First-principles data

DD-RSH-CAM run on ZrSiO4 (space group I4_1/amd), interstitial fluorine (F_i) finished: distance from the F atom to its nearest neighbour, Si (charge +1) = 1.60 Å, distance from the F atom to its nearest neighbour, Zr (charge -1) = 2.15 Å